{"compound": "tetragonal V4Mo4Cr(110) slab", "space_group": "I4/mmm, tetragonal", "system": "6.4 Å thick", "method": "DFT-PBEsol", "density of states within about 0.2 eV of the Fermi level [states/eV per atom]": 1.097}
{"compound": "monoclinic Cu2HgGeS3Se", "space_group": "Cm, monoclinic", "method": "DFT-r2SCAN", "volume [Å³/atom]": 20.7}
{"compound": "H4MnPO5F", "space_group": "P-1", "system": "Fe substituting for Mn, 1 in 4", "method": "r2SCAN+rVV10", "lattice constant a [Å]": 5.419, "lattice constant b [Å]": 5.624, "lattice constant c [Å]": 7.860, "mean distance from the doped site to its 6 nearest neighbours [Å]": 2.127, "change in volume per atom [%]": -0.980}
{"compound": "Ruddlesden-Popper distrontium titanate(001) slab", "space_group": "I4/mmm, tetragonal", "system": "18.8 Å thick", "method": "HSEsol", "computed smallest direct gap [eV]": 3.615}